AuNi3Sn3 (Cm) was studied in PET-OMat-S (machine-learned potential), where its enthalpy of formation equals -0.18 eV per atom.
Within GGA-PBEsol, RuCuAl4 (P4/mmm) is found to have an enthalpy of formation of -0.22 eV per atom.
Within PBEsol+D3(BJ), Cd2ZnSeSTe (Cm) (remark: doubtful: it includes the strain energy of another functional's geometry) is found to have an enthalpy of formation of -0.40 eV per atom.
SrPdP (I41md) was studied in BLYP (remark: doubtful: it includes the strain energy of another functional's geometry), where its enthalpy of formation equals -1.02 eV per atom.
Within optPBE-vdW, CrMn2Co (P4/mmm) (remark: doubtful: it includes the strain energy of another functional's geometry) is found to have an enthalpy of formation of -0.01 eV per atom.
Within MS2, ordered Ga0.375Al0.625P0.125As0.875 (Pm) (remark: doubtful: it includes the strain energy of another functional's geometry) is found to have an enthalpy of formation of -0.52 eV per atom.
Ta4GaC3 (P63/mmc) was studied in LDA (remark: doubtful: it includes the strain energy of another functional's geometry), where its enthalpy of formation equals -0.64 eV per atom.
Within r2SCAN-L, Ba2AuSb (P4/mmm) (remark: doubtful: it includes the strain energy of another functional's geometry) is found to have an enthalpy of formation of -1.01 eV per atom.
CaFeCoC2 (I-4m2) was studied in WC (remark: doubtful: it includes the strain energy of another functional's geometry), where its enthalpy of formation equals -0.20 eV per atom.
Within LDA, CoGa2Al6 (Immm) (remark: doubtful: it includes the strain energy of another functional's geometry) is found to have an enthalpy of formation of -0.19 eV per atom.
Within HSE, LaSnSe (I4/mmm) (remark: doubtful: it includes the strain energy of another functional's geometry) is found to have an enthalpy of formation of -1.50 eV per atom.
Ti6Ga2Se (Fm-3m) was studied in TM, where its enthalpy of formation equals -0.33 eV per atom.
Within r²SCAN, V3WB8 (P6/mmm) is found to have an enthalpy of formation of -0.61 eV per atom.
CdSnGe2O6 (C2/c) was studied in GGA-PBEsol, where its enthalpy of formation equals -1.46 eV per atom.
TaWAs2 (Amm2) was studied in vdW-DF-C09 (remark: doubtful: it includes the strain energy of another functional's geometry), where its enthalpy of formation equals -0.10 eV per atom.
A sheet of ZrICl (C2/m) (1 layer) was studied in r2SCAN+D3(BJ), where its enthalpy of formation equals -1.57 eV per atom.